Computed values

formula; space group; system; method; remark; result
Mg3Ga2Se6; C2; (100) surface; r2SCAN meta-GGA; -; surface energy σ 0.5 J/m2
F-43m ZnS(111)B on P63/m Si3N4(0001), fit 2; -; -; r2SCAN+rVV10 with HSE06 band edges; -; "valence band offset of ZnS with respect to Si3N4 0.468 eV; conduction band offset of ZnS with respect to Si3N4 -1.92 eV"
PtTe2/GeSe vdW heterojunction; -; -; r2SCAN+rVV10; -; "interlayer binding energy 21.1 meV Å⁻²; interlayer spacing 3.33 angstrom; interface dipole potential step -0.0155 eV"
TiSi2(111) [Fddd] on a mullite-type Bi2Al4O9(010) substrate; -; -; r2SCAN+rVV10; -; "minimum interfacial distance 1.62 angstrom; interfacial dipole energy 0.486 eV"
fcc Al(110) on a trigonal La2O3(01-11) substrate; -; -; r2SCAN+rVV10; this method failed a lab check: work of separation; work of separation 1.09 J/m2
InGaP2(110) with an YAs overlayer; -; -; r2SCAN meta-GGA; -; interfacial energy 0.310 J/m2
orthorhombic PtGe2(110) on a cubic LaP(100) substrate; -; -; r2SCAN+rVV10; this method failed a lab check: work of separation; work of separation 1.51 J/m2
trigonal SiO2(10-10)/perovskite GdGaO3(110) heterostructure; -; -; r2SCAN+rVV10 with HSE06 band edges; 4f levels left out; "valence band offset of SiO2 with respect to GdGaO3 -0.802 eV; conduction band offset of SiO2 with respect to GdGaO3 1.24 eV"